{"formula": "Sn2Ge13Si", "sg": "P3m1", "case": "neutral Si_Ge defect (site 12 of 13), 48-atom host supercell, chemical potentials taken from the elemental phases", "xc": "vdW-DF-cx", "remark": "doubtful: it includes the strain energy of another functional's geometry", "defect formation energy [eV]": 0.06}
{"formula": "Mg-Nb-Ga compound MgNbGa2", "sg": "P4/mmm", "case": "Al_Mg defect, 1/8 substitution", "xc": "SOGGA", "N(E) within ~0.4 eV of E_F [states/eV per atom]": 0.566}
{"formula": "Ba3LaRu2O9", "sg": "P63/mmc", "case": "Rh substituting for Ru, 1 in 4", "xc": "r2SCAN+D3(BJ)", "remark": "doubtful: the cells may be in different spin or electronic states, so their differences needn't come from the stated change", "net spin magnetic moment per cell [μB]": 7, "maximum local spin moment [μB]": 1.532}
{"formula": "cubic Laves phase Co2Ti", "case": "potassium incorporated on the titanium sublattice, 1 in 8", "xc": "vdW-DF2", "N(E) within ~0.4 eV of E_F [states/eV per atom]": 1.533}
{"formula": "La-Ni-In compound LaNi2In", "sg": "P63/mmc", "case": "Ba_La defect, 1/8 substitution", "xc": "BEEF-vdW", "remark": "doubtful: it includes the strain energy of another functional's geometry", "substitution energy E_sub [eV]": 1.15}
{"formula": "calcium cobalt phosphide (CaCo2P2)", "sg": "P3221", "case": "As_P defect, doped with 5.56% arsenic", "xc": "GW (G₀W₀@HSE06)", "calculated largest gap near E_F [eV]": 0.957, "calculated HOMO-LUMO gap [eV]": 0.957}
{"formula": "cadmium silicon phosphide", "sg": "I-42d", "xc": "HSE06 hybrid DFT", "formation energy [eV atom⁻¹]": -0.27, "experiment": "formation enthalpy -108.8 kJ/mol"}
{"formula": "Sr-Mg-Ga-Sn compound Sr2Mg3GaSn4", "sg": "P-4m2", "case": "neutral Sr_Mg defect (5-fold site), 30-atom supercell", "xc": "r2SCAN meta-GGA", "average displacement of first-nearest-neighbor atoms away from the defect site [Å]": 0.318, "maximum atomic displacement in the host lattice [Å]": 0.425}